Relaxed structures from a DFT study of Si3Ge (P-4m2) with C on 0.521% of the Si sites (1.9×10²⁰ cm⁻³); ordered alloy, periodic array of neutral dopants, site beside 4 Si, at the undoped r2SCAN lattice

They can include metastable forms, forms that only their symmetry keeps from distorting, and reference structures, such as a clean host or a free molecule. Many lattices were held, and may come from another functional.

A doped cell (1 C, 64 Ge and 191 Si atoms), relaxed in r2SCAN on the undoped crystal's lattice:
256
Lattice="0 15.5421 10.9852 15.5421 0 -10.9852 0 15.5421 -10.9852" pbc="T T T"
Si 13.603 13.603 -19.224
Si 13.707 17.485 -19.212
Si 13.603 15.546 -17.878
Ge 11.657 11.658 -16.478
Ge 11.658 15.544 -16.477
Ge 11.658 19.426 -16.477
Si 11.658 9.714 -15.075
Si 7.758 13.611 -15.058
Si 11.657 13.603 -15.075
Si 7.764 17.485 -15.066
Si 11.652 17.485 -15.072
Si 15.539 17.485 -15.079
Si 11.657 21.367 -15.075
Si 13.619 13.62 -13.76
Si 13.619 21.349 -13.76
Si 13.62 5.809 -13.703
Si 9.714 9.714 -13.732
Si 13.603 9.717 -13.734
Si 5.807 13.619 -13.703
Si 9.711 13.603 -13.729
Si 5.818 17.485 -13.719
Si 9.709 17.485 -13.727
Si 13.597 17.485 -13.732
Si 9.711 21.367 -13.729
Si 13.603 7.771 -12.388
Si 9.714 11.658 -12.388
Si 13.611 11.67 -12.405
Si 9.705 15.544 -12.383
Si 13.597 15.544 -12.389
Si 9.705 19.426 -12.383
Si 13.597 19.426 -12.389
Si 13.611 23.3 -12.405
Si 13.638 3.857 -12.339
Si 5.789 15.571 -12.339
Si 5.789 19.399 -12.339
Ge 11.669 3.881 -10.978
Ge 11.658 7.771 -10.986
Ge 3.884 11.658 -10.986
Ge 7.769 11.657 -10.985
Ge 11.664 11.663 -10.995
Ge 7.758 15.546 -10.978
Ge 11.651 15.544 -10.985
Ge 7.758 19.423 -10.978
Ge 11.651 19.426 -10.985
Ge 11.664 23.307 -10.995
Ge 0.057 15.591 -10.912
Ge 3.829 15.591 -10.912
Ge 3.829 19.379 -10.912
Si 11.73 1.943 -9.575
Si 7.771 5.827 -9.584
Si 11.659 5.828 -9.58
Si 3.883 9.716 -9.585
Si 7.768 9.711 -9.586
Si 11.66 9.717 -9.586
Si 0.004 13.603 -9.585
Si 3.881 13.603 -9.585
Si 7.768 13.599 -9.58
Si 11.656 13.6 -9.584
Si 7.697 17.485 -9.575
Si 11.631 17.485 -9.58
Si 15.536 17.485 -9.583
Si 3.881 21.367 -9.585
Si 7.768 21.37 -9.58
Si 11.656 21.37 -9.584
Si 7.768 25.259 -9.586
Si 11.66 25.253 -9.586
Si 11.659 29.142 -9.58
Si 0.281 17.485 -9.389
Si 3.605 17.485 -9.389
Si 1.943 13.707 -8.251
Si 1.943 21.263 -8.251
Si 9.757 1.943 -8.239
Si 5.828 5.828 -8.239
Si 9.714 5.827 -8.238
Si 13.603 5.824 -8.239
Si 5.827 9.714 -8.24
Si 9.714 9.714 -8.239
Si 13.601 9.713 -8.24
Si 1.943 9.757 -8.239
Si 5.824 13.603 -8.239
Si 9.713 13.601 -8.238
Si 13.599 13.599 -8.239
C 1.943 17.485 -8.239
Si 5.72 17.485 -8.227
Si 9.67 17.485 -8.239
Si 13.586 17.485 -8.24
Si 5.824 21.366 -8.239
Si 9.713 21.369 -8.238
Si 13.599 21.37 -8.239
Si 9.714 25.256 -8.239
Si 13.601 25.256 -8.24
Si 1.943 15.823 -7.089
Si 1.943 19.147 -7.089
Si 9.716 3.883 -6.893
Si 13.603 3.881 -6.893
Si 5.827 7.771 -6.894
Si 9.711 7.768 -6.891
Si 13.599 7.768 -6.897
Si 1.943 11.73 -6.903
Si 5.828 11.659 -6.897
Si 9.717 11.66 -6.891
Si 13.6 11.656 -6.894
Si 5.825 15.546 -6.893
Si 9.711 15.544 -6.893
Si 13.598 15.543 -6.895
Si 5.825 19.423 -6.893
Si 9.711 19.425 -6.893
Si 13.598 19.427 -6.895
Si 1.943 23.24 -6.903
Si 5.828 23.31 -6.897
Si 9.717 23.31 -6.891
Si 13.6 23.313 -6.894
Si 9.711 27.202 -6.891
Si 13.599 27.201 -6.897
Ge 0.049 15.599 -5.566
Ge 3.836 15.599 -5.566
Ge 0.049 19.371 -5.566
Ge 3.836 19.371 -5.566
Ge 7.77 0.003 -5.488
Ge 3.886 3.887 -5.492
Ge 7.77 3.882 -5.488
Ge 0.001 7.776 -5.492
Ge 3.884 7.776 -5.492
Ge 7.765 7.763 -5.483
Ge 11.657 7.769 -5.492
Ge 0.004 11.669 -5.5
Ge 3.881 11.669 -5.5
Ge 7.771 11.658 -5.492
Ge 11.663 11.664 -5.483
Ge 7.77 15.544 -5.492
Ge 11.658 15.545 -5.488
Ge 7.77 19.426 -5.492
Ge 11.658 19.425 -5.488
Ge 0.004 23.3 -5.5
Ge 3.881 23.3 -5.5
Ge 7.771 23.312 -5.492
Ge 11.663 23.306 -5.483
Ge 3.884 27.193 -5.492
Ge 7.765 27.206 -5.483
Si 3.882 1.943 -4.089
Si 0.002 5.83 -4.088
Si 3.884 5.83 -4.088
Si 7.758 5.816 -4.073
Si 0.002 9.723 -4.095
Si 3.884 9.723 -4.095
Si 7.77 9.714 -4.089
Si 11.658 9.714 -4.089
Si 0.029 13.638 -4.138
Si 3.857 13.638 -4.138
Si 7.771 13.603 -4.09
Si 11.67 13.611 -4.073
Si 3.889 17.485 -4.094
Si 7.775 17.485 -4.087
Si 11.663 17.485 -4.081
Si 0.029 21.332 -4.138
Si 3.857 21.332 -4.138
Si 7.771 21.367 -4.09
Si 11.67 21.359 -4.073
Si 0.002 25.247 -4.095
Si 3.884 25.247 -4.095
Si 7.77 25.256 -4.089
Si 3.884 29.14 -4.088
Si 1.943 9.718 -2.75
Si 1.943 13.61 -2.759
Si 5.809 13.62 -2.775
Si 1.943 17.485 -2.751
Si 5.809 21.349 -2.775
Si 1.943 21.36 -2.759
Si 1.943 25.251 -2.75
Si 1.943 1.943 -2.741
Si 1.943 5.83 -2.746
Si 5.807 5.809 -2.718
Si 5.825 9.717 -2.749
Si 9.714 9.714 -2.746
Si 13.603 9.711 -2.749
Si 9.717 13.603 -2.744
Si 13.62 13.619 -2.718
Si 5.83 17.485 -2.747
Si 9.718 17.485 -2.742
Si 13.61 17.485 -2.734
Si 9.717 21.367 -2.744
Si 5.825 25.253 -2.749
Si 1.943 3.889 -1.398
Si 1.943 7.775 -1.406
Si 5.825 7.771 -1.403
Si 9.714 7.77 -1.403
Si 1.943 11.663 -1.412
Si 5.816 11.67 -1.42
Si 9.714 11.658 -1.403
Si 13.603 11.657 -1.403
Si 1.943 15.545 -1.404
Si 5.83 15.544 -1.404
Si 9.723 15.544 -1.398
Si 13.638 15.571 -1.354
Si 1.943 19.425 -1.404
Si 5.83 19.426 -1.404
Si 9.723 19.426 -1.398
Si 1.943 23.307 -1.412
Si 5.816 23.3 -1.42
Si 9.714 23.312 -1.403
Si 1.943 27.194 -1.406
Si 5.825 27.199 -1.403
Ge 0.002 7.77 -0.001
Ge 3.884 7.77 -0.001
Ge 7.769 7.771 0
Ge 0.003 11.658 -0.004
Ge 3.882 11.658 -0.004
Ge 7.763 11.663 -0.01
Ge 11.658 11.657 0
Ge -0.001 15.542 -0.001
Ge 3.887 15.542 -0.001
Ge 7.776 15.544 0
Ge 11.669 15.546 0.007
Ge -0.001 19.428 -0.001
Ge 3.887 19.428 -0.001
Ge 7.776 19.426 0
Ge 0.003 23.312 -0.004
Ge 3.882 23.312 -0.004
Ge 7.763 23.307 -0.01
Ge 0.002 27.2 -0.001
Ge 0.057 3.836 0.073
Si 0.004 5.825 1.4
Si 0.002 9.711 1.4
Si 3.883 9.711 1.4
Si 0 13.598 1.402
Si 3.885 13.598 1.402
Si 7.771 13.6 1.402
Si 3.891 17.485 1.403
Si 7.797 17.485 1.405
Si 0 21.372 1.402
Si 3.885 21.372 1.402
Si 0.002 25.259 1.4
Si 1.943 9.67 2.746
Si 5.827 9.713 2.745
Si 1.943 13.586 2.747
Si 5.828 13.599 2.746
Si 9.714 13.601 2.747
Si 1.943 17.485 2.746
Si 5.842 17.485 2.745
Si 1.943 21.384 2.747
Si 1.943 11.631 4.088
Si 5.827 11.656 4.091
Si 1.943 15.536 4.09
Si 5.83 15.543 4.09
Si 9.716 15.544 4.092
Si 1.943 19.433 4.09
Si 5.83 19.427 4.09
Si 1.943 23.339 4.088
Ge 0.001 11.651 5.493
Ge 0 15.541 5.493
Ge 3.886 15.541 5.493
Ge 0 19.429 5.493
Si 0.002 13.597 6.897
Si 0.003 17.485 6.897
Si 1.943 13.597 8.24
Si 1.943 15.539 9.587

A doped cell (1 C, 64 Ge and 191 Si atoms), relaxed in r2SCAN on the undoped crystal's lattice:
256
Lattice="0 15.5421 10.9852 15.5421 0 -10.9852 0 15.5421 -10.9852" pbc="T T T"
Si 13.888 17.485 -19.413
Si 13.602 13.6 -19.219
Si 13.66 15.586 -17.951
Ge 11.659 11.655 -16.478
Ge 11.698 15.57 -16.528
Si 11.659 9.711 -15.072
Si 7.774 13.603 -15.078
Si 11.677 13.619 -15.105
Si 7.776 17.485 -15.078
Si 11.667 17.485 -15.09
Si 11.677 21.351 -15.105
Si 13.627 5.793 -13.687
Si 9.715 9.714 -13.732
Si 13.6 9.706 -13.727
Si 5.828 13.603 -13.731
Si 9.727 13.611 -13.749
Si 13.6 13.597 -13.733
Si 9.722 17.485 -13.741
Si 13.602 17.485 -13.734
Si 13.6 21.373 -13.733
Si 13.602 7.759 -12.382
Si 9.72 11.664 -12.397
Si 13.6 11.652 -12.387
Si 5.83 15.544 -12.388
Si 9.717 15.545 -12.393
Si 13.6 15.541 -12.389
Si 9.717 19.425 -12.393
Si 13.6 19.429 -12.389
Si 13.6 23.318 -12.387
Si 13.636 3.834 -12.32
Ge 11.656 7.768 -10.984
Ge 3.886 11.66 -10.984
Ge 7.774 11.66 -10.989
Ge 11.656 11.656 -10.985
Ge 3.888 15.547 -10.985
Ge 7.772 15.544 -10.987
Ge 11.656 15.543 -10.986
Ge 3.888 19.423 -10.985
Ge 7.772 19.426 -10.987
Ge 11.656 19.427 -10.986
Ge 11.656 23.313 -10.985
Ge 0 15.778 -10.802
Si 11.772 1.943 -9.588
Si 7.771 5.827 -9.583
Si 11.66 5.825 -9.582
Si 3.884 9.715 -9.582
Si 7.771 9.714 -9.583
Si 11.658 9.713 -9.582
Si 3.882 13.603 -9.582
Si 7.771 13.601 -9.583
Si 11.656 13.6 -9.582
Si 0 13.678 -9.566
Si 3.77 17.485 -9.588
Si 7.727 17.485 -9.584
Si 11.643 17.485 -9.582
Si 3.882 21.367 -9.582
Si 7.771 21.369 -9.583
Si 11.656 21.37 -9.582
Si 7.771 25.256 -9.583
Si 11.658 25.257 -9.582
Si 11.66 29.145 -9.582
C 0 17.485 -9.545
Si 1.654 17.485 -8.427
Si 9.788 1.943 -8.249
Si 5.828 5.828 -8.237
Si 9.717 5.828 -8.241
Si 13.602 5.828 -8.234
Si 1.942 9.715 -8.237
Si 5.825 9.711 -8.235
Si 9.717 9.716 -8.235
Si 13.601 9.713 -8.237
Si 1.94 13.6 -8.234
Si 5.826 13.599 -8.241
Si 9.714 13.6 -8.237
Si 13.599 13.599 -8.238
Si 5.754 17.485 -8.249
Si 9.688 17.485 -8.242
Si 13.593 17.485 -8.239
Si 1.94 21.37 -8.234
Si 5.826 21.37 -8.241
Si 9.714 21.37 -8.237
Si 13.599 21.371 -8.238
Si 9.717 25.253 -8.235
Si 13.601 25.257 -8.237
Si 13.66 3.842 -6.966
Si 1.882 15.586 -6.966
Si 1.882 19.384 -6.966
Si 9.728 3.881 -6.904
Si 5.821 7.766 -6.886
Si 9.715 7.771 -6.895
Si 13.601 7.772 -6.893
Si 1.941 11.655 -6.893
Si 5.827 11.657 -6.895
Si 9.721 11.662 -6.886
Si 13.602 11.659 -6.891
Si 5.814 15.547 -6.904
Si 9.707 15.544 -6.896
Si 13.598 15.543 -6.894
Si 5.814 19.423 -6.904
Si 9.707 19.426 -6.896
Si 13.598 19.427 -6.894
Si 5.827 23.313 -6.895
Si 9.721 23.308 -6.886
Si 13.602 23.311 -6.891
Si 9.715 27.199 -6.895
Si 13.601 27.198 -6.893
Ge 7.782 0.003 -5.498
Ge 3.889 3.884 -5.491
Ge 7.782 3.883 -5.498
Ge 11.698 3.857 -5.543
Ge 0 7.764 -5.485
Ge 3.874 7.758 -5.476
Ge 7.771 7.77 -5.492
Ge 11.659 7.772 -5.492
Ge 0 11.651 -5.488
Ge 3.883 11.655 -5.492
Ge 7.771 11.658 -5.492
Ge 11.668 11.67 -5.476
Ge 0 15.534 -5.492
Ge 7.76 15.545 -5.498
Ge 11.653 15.544 -5.491
Ge 3.844 15.57 -5.543
Ge 0 19.435 -5.492
Ge 3.844 19.399 -5.543
Ge 7.76 19.425 -5.498
Ge 11.653 19.426 -5.491
Ge 3.883 23.314 -5.492
Ge 7.771 23.312 -5.492
Ge 11.668 23.3 -5.476
Ge 7.771 27.2 -5.492
Si 3.887 1.943 -4.088
Si 0 5.819 -4.079
Si 3.867 5.808 -4.063
Si 7.774 5.825 -4.093
Si 0 9.708 -4.085
Si 3.883 9.711 -4.087
Si 7.771 9.714 -4.09
Si 11.659 9.717 -4.087
Si 0 13.595 -4.088
Si 3.865 13.619 -4.119
Si 7.768 13.603 -4.093
Si 11.675 13.62 -4.063
Si 0 17.485 -4.096
Si 3.875 17.485 -4.105
Si 7.766 17.485 -4.093
Si 11.655 17.485 -4.088
Si 11.675 21.35 -4.063
Si 0 21.375 -4.088
Si 3.865 21.351 -4.119
Si 7.768 21.367 -4.093
Si 0 25.261 -4.085
Si 3.883 25.259 -4.087
Si 7.771 25.256 -4.09
Si 3.867 29.162 -4.063
Si 9.727 5.817 -2.764
Si 5.815 13.611 -2.764
Si 5.82 17.485 -2.755
Si 5.815 21.359 -2.764
Si 1.945 1.943 -2.741
Si 5.833 1.943 -2.749
Si 1.915 5.793 -2.701
Si 5.828 5.824 -2.746
Si 1.942 9.706 -2.742
Si 5.827 9.714 -2.746
Si 9.715 9.714 -2.746
Si 13.6 9.721 -2.742
Si 1.942 13.597 -2.748
Si 9.714 13.603 -2.746
Si 13.627 13.635 -2.702
Si 1.94 17.485 -2.749
Si 9.709 17.485 -2.749
Si 13.597 17.485 -2.741
Si 1.942 21.373 -2.748
Si 9.714 21.366 -2.746
Si 1.942 25.264 -2.742
Si 5.827 25.256 -2.746
Si 5.83 3.883 -1.403
Si 1.94 7.759 -1.397
Si 5.829 7.769 -1.404
Si 9.72 7.764 -1.412
Si 1.942 11.652 -1.402
Si 5.822 11.664 -1.412
Si 9.713 11.658 -1.404
Si 13.602 11.668 -1.397
Si 1.942 15.541 -1.404
Si 5.825 15.545 -1.408
Si 9.712 15.544 -1.403
Si 1.942 19.429 -1.404
Si 5.825 19.425 -1.408
Si 9.712 19.425 -1.403
Si 1.942 23.318 -1.402
Si 5.822 23.306 -1.412
Si 9.713 23.311 -1.404
Si 1.94 27.21 -1.397
Si 5.829 27.201 -1.404
Si 1.906 0.052 -1.335
Si 1.906 3.834 -1.335
Si 13.636 15.594 -1.335
Ge 0 7.711 0.005
Ge 3.886 7.768 0.002
Ge 7.774 7.768 -0.004
Ge 0 11.635 0.002
Ge 3.886 11.656 0
Ge 7.768 11.66 -0.004
Ge 11.656 11.66 0.002
Ge 0 15.537 0
Ge 3.886 15.543 -0.001
Ge 7.77 15.544 -0.002
Ge 11.654 15.547 0
Ge 0 19.433 0
Ge 3.886 19.427 -0.001
Ge 7.77 19.426 -0.002
Ge 11.654 19.423 0
Ge 0 23.335 0.002
Ge 3.886 23.313 0
Ge 7.768 23.31 -0.004
Ge 0 27.258 0.005
Ge 0 3.649 0.183
Si 0 5.75 1.419
Si 0 9.678 1.403
Si 3.884 9.713 1.403
Si 0 13.588 1.403
Si 3.886 13.6 1.403
Si 7.771 13.601 1.402
Si 0 17.485 1.403
Si 3.899 17.485 1.403
Si 7.815 17.485 1.402
Si 0 21.382 1.403
Si 3.886 21.37 1.403
Si 0 25.292 1.403
Si 1.942 9.713 2.749
Si 5.825 9.716 2.75
Si 1.943 13.599 2.747
Si 5.828 13.6 2.748
Si 9.717 13.599 2.745
Si 1.949 17.485 2.747
Si 5.854 17.485 2.743
Si 1.943 21.371 2.747
Si 1.941 7.772 4.092
Si 1.94 11.659 4.094
Si 5.821 11.662 4.099
Si 1.944 15.543 4.091
Si 5.835 15.544 4.089
Si 9.728 15.547 4.082
Si 1.944 19.427 4.091
Si 5.835 19.426 4.089
Si 1.94 23.311 4.094
Ge 0 7.777 5.497
Ge 0 11.663 5.5
Ge 3.874 11.67 5.51
Ge 0 15.545 5.495
Ge 3.889 15.544 5.494
Ge 0 19.425 5.495
Si 0 13.608 6.906
Si 0 17.485 6.902
Si 1.915 13.635 8.284
